Simulation summary

hybrid DFT (HSE06) run on YRuPO (space group P4/nmm), +1% biaxial strain in the (001) plane finished: near-Fermi-level density of states (DOS, window half-width ≈ 0.2 eV) = 0.238 states/eV per atom
r2SCANh run on monoclinic Li2HgSiSe3Te (space group Cm) finished: theoretical band-gap energy = 1.8 eV
DFT (r2SCAN) run on orthorhombic Hf3GeN (space group Cmcm), +1.6% biaxial strain in the (100) plane, other dimensions held finished: near-Fermi-level density of states (DOS, window half-width ≈ 0.2 eV) = 0.379 states/eV per atom, elastic strain energy = 9.972 meV/atom, half-trace of the in-plane stress tensor (compression negative) = 6.239 GPa
DFT (r2SCAN) run on monoclinic GaAlBAs3 (space group Cm), on the lattice of GaAlBP3 (remark: doubtful: the result may have an error that comes from the set-up or the analysis) finished: average As-site bond length (first coordination sphere) = 2.153 angstrom